DFT results

RPBE//r²SCAN+rVV10 run on fluorinated In2O3(111) surface of the bixbyite phase at a F coverage of 3.4 nm⁻², reaction In* + F* + HI(g) → InI* + HF(g) at a top In atom (originally bonded to 3 O and 3 F), in-plane supercell area: 1.78 nm2 (remark: not checked against measurements) finished: reaction energy of ligand uptake = -0.32 eV
B2GP-PLYP-D3(BJ)//ωB97X-D3(BJ) run on dissociative attachment process e + NbFCl4 → Cl + NbFCl3⁻ in the gas phase (remark: not checked against measurements) finished: 0 K thermochemical limit for the reaction = 0.91 eV
LAK on r²SCAN geometries run on a-InGaZnO4, H atom (of a hydroxyl; nearest O at 0.993 and 1.71 Å; its O has Zn at 1.97 Å (which has 4 O), Zn at 2.10 Å (5 O), In at 2.18 Å (6 O)) at interstitial H (charge -1; as a hydroxyl; nearest metals Zn at 2.4 Å, Zn at 2.5 Å, Zn at 2.6 Å, In at 2.6 Å and Ga at 2.8 Å) (remark: such values missed their lab check, which had only other elements; a learned potential made the glass; it may ionize in a larger cell; metals trap two of the electrons, and in HSE06 such forms are almost never as stable as charge +1) finished: C_Q (e²qQ/h) of ²H = 0.205 MHz, quadrupolar asymmetry = 0.02
transition-state theory on optB88-vdW//r²SCAN+rVV10 run on bare Cu(111), reaction HfCp(NMe2)3 → Hf(C5H5)(NMe2)2* + NMe2* (HfCp(NMe2)3 = (cyclopentadienyl)tris(dimethylamido)hafnium) at a full inhibitor layer of ethanethiol (bound by EtSH → C2H5S* + ½ H2; 6.1 per nm²), less one molecule per cell,, 1.48 nm² cell, gas at 10 Pa (remark: not checked against measurements; a surface atom is drawn up, over an unknown barrier; from a constrained structure, not a true saddle; with estimated vibrations) finished: log10(k/s⁻¹) from the adsorbed state at 250 °C = -14.9
harmonic transition-state theory on optB88-vdW//rev-vdW-DF2 run on splitting of surface-bound C2H6 into 2 surface-bound CH3 fragments on aluminum-terminated Al3Ti(110) (remark: the same calculation in rev-vdW-DF2 missed its lab check on barriers) finished: log10 of the forward rate constant in s⁻¹ at 200 °C = -15.5, log10 of the forward rate constant in s⁻¹ at 300 °C = -10.7, log10 of the forward rate constant in s⁻¹ at 400 °C = -7.4, log₁₀(k_−1/s⁻¹), reverse step, per site with θ = 1 for each reacting adsorbate, T = 300 °C = -8.0, log10 γ at 300 °C, γ = reaction probability per gas-surface collision = -22.4
r²SCAN+rVV10 with PBEsol's Born charges and ε∞ run on anatase-type TiO2 containing 1 oxygen vacancy and 1 Ti-site Ca for every 16 formula units, lowest arrangement found, stress-free, space group Pm, the ideal anatase cell's axes a ≤ b, single domain at 0 K and fixed strain (remark: this method missed its lab check; functionals give different space groups; the cell is polar, so this may be a frozen ferroelectric's response) finished: a-axis large-signal dielectric constant κ for a ±1 MV/cm field swing = 52.7, ΔPa at E = 1 MV/cm = 4.58 μC/cm², dielectric energy density under a field of 1 MV/cm applied along a = 2.26 J/cm³
r²SCAN-D4//ωB97X-D3(BJ) run on gas-phase dissociative electron attachment e⁻ + MoF5(NHMe) → MoF5⁻ + NHMe (remark: not checked against measurements) finished: 0 K thermochemical limit for the reaction = -0.49 eV
optB88-vdW//r²SCAN+rVV10 run on a-Al2O3 with a surface OH coverage of 7.2 per nm², reaction W(CO)6 → W(CO)5* + CO, 1.11 nm² periodic slab model (remark: not checked against measurements; one patch of a glass that a learned potential made; other bonds change too; the slab has a lower form) finished: reaction energy with the products still adsorbed, referenced to the separated reactants = -0.21 eV, reaction energy to the fully separated products, referenced to the separated reactants = 0.06 eV, energy cost of desorbing the volatile by-product = 0.27 eV
r²SCAN with HSE06 band edges run on cubic Y2O3 in Ia-3, interstitial N (remark: a lower state may be missing) finished: ZPL (h⁺ capture at q = -1) = 2.93 eV, reorganisation energy λ for hole capture by a centre of charge -1 = 1.27 eV, avg. phonon energy (h⁺ capture at q = -1) = 68 meV, lower-bound Huang-Rhys factor for capture of a hole by the defect with charge -1 = 18.6, classical hole capture barrier from the configuration coordinate diagram (initial charge -1) = 0.54 eV, emission FWHM at 300 K for hole capture in charge state -1 = 0.74 eV
binary-encounter-Bethe (BEB) theory on Hartree-Fock orbitals with an ωB97M-V threshold run on gaseous SrO, name: strontium monoxide (remark: not checked against measurements) finished: total electron-impact ionization cross section at the peak = 9.18 Å², electron energy E_max at peak ionization cross section = 52 eV
PBE0-D3(BJ)//ωB97X-D3(BJ) run on the gas-phase dissociative ionization e⁻ + AlH2(OH2) → AlH2⁺ + H2O + 2 e⁻ (remark: not checked against measurements) finished: 0 K thermochemical limit for the reaction = 7.84 eV
transition-state theory on ωB97M-V//PBE0-D3(BJ) run on gas-phase reaction Sn(NEt2)4 → Sn(NHEt)(NEt2)3 + C2H4 (remark: not checked against measurements) finished: log10 of the high-pressure-limit rate constant in s⁻¹ at 200 °C = -15.9, log10 of the high-pressure-limit rate constant in s⁻¹ at 300 °C = -10.8, log10 of the high-pressure-limit rate constant in s⁻¹ at 400 °C = -7.1